{"formula": "S4SnZr", "sg": "Imma", "case": "(110) face, film 10.2 angstroms in thickness", "xc": "PBEsol", "ionization potential [eV]": 6.00}
{"formula": "Se6Sn2Zr", "case": "free-standing 2D crystal", "xc": "PBE", "ionization potential [eV]": 5.76}
{"formula": "rock-salt silver bromide", "case": "(001) face, film 5.8 angstroms in thickness", "xc": "HSE06@PBE", "ionization potential [eV]": 6.71, "experiment": "AgBr (Fm-3m): ionisation energy = 6 eV (p-type)"}
{"formula": "wurtzite aluminum phosphide", "sg": "P6_3mc", "case": "(11-20) face, film 17.4 angstroms in thickness", "xc": "LDA", "ionization potential [eV]": 5.83}